Computed values

r2SCAN molecular dynamics gives one impact of a neutral 4 eV Xe atom on bare Pt(111) slab (projectile launched 45° from the normal, aimed to miss one top-layer platinum atom by 1.61 Å and another by 0.84 Å, 0 K substrate, depths taken from the highest host atom, negative above it) (remark: one trajectory, not a mean) a kinetic energy of the slab (at 436.4 fs) of 0.50 eV and a kinetic energy of the slab (at 478.4 fs) of 0.40 eV.
r2SCAN molecular dynamics gives one impact of a neutral 50 eV Ne atom on p(2×2) asymmetric-dimer model of clean Si(100) (normal incidence, impact parameters 1.79 Å to top-layer Si and 0.84 Å to Si at depth 1.4 Å, slab at 0 K, depth measured from the topmost host atom, positive inward) (remark: one trajectory, not a mean) a kinetic energy of the slab (at 0.6 fs) of 0.00 eV, a kinetic energy of the slab (at 3.6 fs) of 0.00 eV, a kinetic energy of the slab (at 6.6 fs) of 0.00 eV, a kinetic energy of the slab (at 9.6 fs) of 0.03 eV, a kinetic energy of the slab (at 12.6 fs) of 0.16 eV and a kinetic energy of the slab (at 15.8 fs) of 0.85 eV.
r2SCAN molecular dynamics predicts that one impact of a neutral 75 eV Ar atom on bare W(110) slab (θi = 0° from the normal, aim point 0.1 Å off the topmost W, impact parameter b = 0.10 Å (top W) and 1.48 Å (W, 2.1 Å deep), T_slab = 0 K, depth = 0 at the topmost host atom, positive downward) (remark: one trajectory, not a mean) has a kinetic energy of the slab (at 0.7 fs) of 0.00 eV, a kinetic energy of the slab (at 4.1 fs) of 0.00 eV, a kinetic energy of the slab (at 7.5 fs) of 0.00 eV, a kinetic energy of the slab (at 10.9 fs) of 0.00 eV, a kinetic energy of the slab (at 14.4 fs) of 0.07 eV and a kinetic energy of the slab (at 18.5 fs) of 9.33 eV.
r2SCAN molecular dynamics predicts that one impact of a neutral 35 eV Ar atom on bare Cu(111) slab (normal incidence, impact parameters 0.71 and 1.90 Å to two top-layer Cu atoms, slab at 0 K, depth measured from the topmost host atom, positive inward) (remark: one trajectory, not a mean) has a kinetic energy of the slab (at 536.9 fs) of 5.46 eV.